Simulation summary

Task: estimate the GGA-PBEsol result for MnFr2I2Cl4 [I4/mmm] (ε_biax = +1% in the (001) plane, all other strains zero).
Answer: lowest optical phonon at the zone centre (negative if imaginary) 30.57 cm⁻¹

Q: What does PBEsol+D3(BJ) give for LiNaCs2TeSe [I2_12_12_1]?
A: The energy of formation is -1.12 eV/atom.

Task: estimate the PBEsol+SOC result for Rb2CuF5 [P4/mmm] (remark: not the ground state).
Answer: net moment 0.12 μB/atom

Task: estimate the GGA-PBEsol result for Al2GaBSb4 [R3m] (remark: without LO-TO splitting).
Answer: top optical phonon 538 cm-1

Task: estimate the DFT-LDA result for CuTa2Sb3 [P-4m2].
Answer: lowest optical phonon at the zone centre (negative if imaginary) 85.95 cm⁻¹

Task: estimate the r²SCAN result for ZnLaSi [P6_3/mmc].
Answer: lowest optical phonon at the zone centre (negative if imaginary) 102.4 cm⁻¹

Task: estimate the r2SCAN+SOC result for L12 Pt3V (uniaxial [111] strain of -2%).
Answer: calculated band gap 0.00 eV

Task: estimate the MACE-MPA-0 (machine-learned potential) result for Ga4PN2Sb [P-4m2].
Answer: volume 17.6 Å³/atom

Task: estimate the r²SCAN result for TaMg2N3 [C2/m].
Answer: hole mass (harmonic mean over directions) 0.518 m_e

Q: What does PBEsol on HSE06 bands with spin–orbit coupling give for AlBN2 [P-4m2] (at 2.5 gigapascals)?
A: The electron mobility at 300 K (mean over directions) is 691.5 cm²/(V s), the electron mobility at 300 K (in the basal plane) is 811.8 cm²/(V s), the electron mobility at 300 K (along c) is 450.9 cm²/(V s), the hole mobility at 300 K (mean over directions) is 95.33 cm²/(V s), the hole mobility at 300 K (in the basal plane) is 108.5 cm²/(V s) and the hole mobility at 300 K (along c) is 68.92 cm²/(V s).

Task: estimate the SevenNet-0 (machine-learned potential) result for Zr3Pt [Pm-3n].
Answer: volume 20.4 Å³/atom

Q: What does r2SCAN+D3(BJ) give for AuLaOSe [P4/nmm]?
A: The volume is 19.5 Å³/atom.

Task: estimate the r²SCAN result for Ta2CSi [Pmc21].
Answer: calculated band gap 0.00 eV

Q: What does r²SCAN give for Sr2CaSe3 [P-3m1]?
A: The density is 4.269 g/cm³, the mean distance to the nearest neighbour is 3.067 Å, the lattice constant a is 4.360 Å, the lattice constant c is 10.69 Å and the mean distance from the Se site to its 6 nearest neighbours is 3.084 Å.

Q: What does r2SCAN+D3(BJ) give for Ga4CO4 [I-4] (uniaxial [110] strain of +1%)?
A: The mean electronic relative permittivity is 4.092 and the long-wavelength refractive index (mean over directions) is 2.023.

Q: What does MGGAC give for Al3AsSb2 [Imm2] (at 1.5 gigapascals)?
A: The calculated smallest direct gap is 1.843 eV.